Computed values

With r2SCAN+D3(BJ), we obtain for Cs2 F1 O3 Sb1 (I4mm, no. 107) an average high-frequency dielectric constant of 3.478, a n∞ (orientational average) of 1.865 and a signed birefringence (nε − nω) of -0.159. With PBEsol, we obtain for YIn2Ga2N5 (Imm2) (remark: doubtful: two programs disagree under PBEsol) an average high-frequency dielectric constant of 7.878 and a n∞ (orientational average) of 2.807. With SOGGA, we obtain for Ba4 O5 Sr1 (I4/m, no. 87) an average high-frequency dielectric constant of 4.260, a n∞ (orientational average) of 2.064 and a signed birefringence (nε − nω) of 0.004. With PBEsol, we obtain for h-yttrium indate an average high-frequency dielectric constant of 4.494, a n∞ (orientational average) of 2.120 and a signed birefringence (nε − nω) of 0.038. Calculations on ZnYGaSe2STe (P1) with PBEsol (remark: doubtful) yield an average high-frequency dielectric constant of 8.183 and a n∞ (orientational average) of 2.861. Calculations on Cd1 Mg1 Se2 Te4 Zn4 (C222, no. 21) with PBEsol (remark: doubtful) yield an average high-frequency dielectric constant of 8.022 and a n∞ (orientational average) of 2.832. Calculations on As2 Ga5 P3 (C2, no. 5) with PBEsol (remark: doubtful) yield an average high-frequency dielectric constant of 11.74 and a n∞ (orientational average) of 3.426. Calculations on Mg2SnGeN4 (Pmn21) with LDA yield an average high-frequency dielectric constant of 5.523 and a n∞ (orientational average) of 2.350. With SOGGA, we obtain for Ag1 Ga2 Na1 Te4 (I-4, no. 82) (remark: doubtful) an average high-frequency dielectric constant of 9.416 and a n∞ (orientational average) of 3.069. With PBEsol, we obtain for Cd3 Hg1 Mg2 S6 (P3m1, no. 156) (remark: doubtful) an average high-frequency dielectric constant of 6.114, a mean phonon thermal conductivity κph at a temperature of 300 K of 4.343 W m-1 K-1, a basal-plane (⊥ c) lattice thermal conductivity at T = 300 K of 5.574 W m-1 K-1, a c-axis lattice thermal conductivity at 300 K of 1.882 W m-1 K-1, an average lattice thermal conductivity of the isotopically pure crystal at 300 K of 4.468 W m-1 K-1 and a n∞ (orientational average) of 2.473. With PBEsol, we obtain for Cd1 Pb2 S3 (Immm, no. 71) (remark: doubtful) an average high-frequency dielectric constant of 14.47 and a n∞ (orientational average) of 3.804. Calculations on Br1 Cl3 I2 Rb2 (R3m, no. 160) with SG4 yield an average high-frequency dielectric constant of 3.421, a n∞ (orientational average) of 1.849 and a signed birefringence (nε − nω) of 0.504. With LDA, we obtain for Ba2 Ga1 Nb1 O6 (Fm-3m, no. 225) an average high-frequency dielectric constant of 5.172, a n∞ (orientational average) of 2.274 and a signed birefringence (nε − nω) of 0.000. Calculations on Mg5Se2STe2 (Cm) with r2SCAN yield an average high-frequency dielectric constant of 4.540 and a n∞ (orientational average) of 2.131. Calculations on Br2 Cd1 F1 Tl1 (P2_1/m, no. 11) with r2SCAN yield an average high-frequency dielectric constant of 3.808 and a n∞ (orientational average) of 1.951. Calculations on Ag1 B2 Cu1 S4 (I-4, no. 82) with r2SCAN+D4 yield an average high-frequency dielectric constant of 7.492, a n∞ (orientational average) of 2.737 and a signed birefringence (nε − nω) of -0.101. With PBEsol, we obtain for Mo1 N3 Y1 (Cmcm, no. 63) (remark: doubtful) an average high-frequency dielectric constant of 9.791, a mean phonon thermal conductivity κph at a temperature of 300 K of 14.58 W m-1 K-1, an average lattice thermal conductivity of the isotopically pure crystal at 300 K of 14.82 W m-1 K-1 and a n∞ (orientational average) of 3.129. Calculations on C1 N4 Si2 (Aea2, no. 41) (biaxial ε∥ = +1%, (001) plane) with LDA yield an average high-frequency dielectric constant of 3.565 and a n∞ (orientational average) of 1.888. Calculations on Cs2 Ge1 S3 (C2/m, no. 12) with PBEsol yield an average high-frequency dielectric constant of 3.811 and a n∞ (orientational average) of 1.952. With r2SCAN, we obtain for Ag1 Al1 Ca1 Mg1 S4 (I-4, no. 82) an average high-frequency dielectric constant of 4.367, a n∞ (orientational average) of 2.090 and a signed birefringence (nε − nω) of -0.085. Calculations on Zn3AsClI2 (Pm) with r2SCAN yield an average high-frequency dielectric constant of 5.158 and a n∞ (orientational average) of 2.271. Calculations on O12 Pb3 Sr4 Zr1 (P-1, no. 2) with r2SCAN yield an average high-frequency dielectric constant of 5.061 and a n∞ (orientational average) of 2.250. With PBEsol, we obtain for La2S2Po (C2/m) an average high-frequency dielectric constant of 8.280 and a n∞ (orientational average) of 2.877. With PBEsol, we obtain for Ag1 Na1 Se4 Y2 (P2/m, no. 10) (pressure: 1 GPa) an average high-frequency dielectric constant of 7.950 and a n∞ (orientational average) of 2.820.